Calculated properties

crystal  case  functional  remark  result
a-InGaZnO (In:Ga:Zn = 2:1:3)  12 O atoms (those within 4 Å of the defect) at an O vacancy holding one H (charge -1; as H on metal; the missing O was bonded to 2 In and 2 Zn; nearest metals In at 2.2 Å, In at 2.3 Å, Zn at 2.4 Å, Ga at 2.9 Å and Zn at 3.0 Å)  r2SCAN  not checked against measurements; a learned potential made the glass; it may ionize in a larger cell; metals trap two of the electrons, and in HSE06 such forms are almost never as stable as charge +1; without the cell's charged background, about 0.2 eV higher per unit of positive charge  average defect-induced change in the initial-state O 1s binding energy of the same atoms -0.02 eV
a-InGaZnO (In:Ga:Zn = 2:1:2)  H atom (neighbours Zn at 1.67 Å (which has 3 O), Zn at 1.68 Å (4 O); nearest O at 2.56 and 2.63 Å) at interstitial H (charge -1; as H on metal; nearest metals Zn at 1.7 Å, Zn at 1.7 Å, In at 3.2 Å, In at 3.2 Å and Zn at 3.5 Å)  r2SCAN  such values missed their lab check, which had only other elements; a learned potential made the glass; usually not the lowest form at this charge; the sign means little, as η is near 1  ²H C_Q 0.044 MHz; quadrupolar asymmetry 0.94
a-InGaO (In:Ga = 1:2)  Ga atom (bonded to 4 O; 2.62 Å from the defect) at an O vacancy holding two H (charge 0; as two H on metals; the missing O was bonded to 3 Ga; nearest metals Ga at 1.9 Å, Ga at 2.3 Å, Ga at 2.7 Å, Ga at 3.0 Å and Ga at 3.3 Å)  r2SCAN  such values missed their lab check; a learned potential made the glass; includes a lasting rearrangement of the glass; the sign means little, as η is near 1  ⁷¹Ga quadrupole coupling constant (C_Q) -18.8 MHz; quadrupolar asymmetry 0.94
single Na adatom on Si(100)-(2×1), with one OH and one H on each dimer, and every OH on the same side of the row  -  r²SCAN+rVV10  may depend on the cell and k-mesh  nearest-neighbour distance to O at the saddle point for the most facile hop 2.24 Å; height above the topmost atom of the clean surface at the saddle point of the lowest-barrier hop -1.28 Å; QTAIM (Bader) charge at the saddle point of the lowest-barrier hop 0.89 e; magnitude of the adatom's Hirshfeld spin moment at the transition state of the lowest-barrier hop 0.00 μB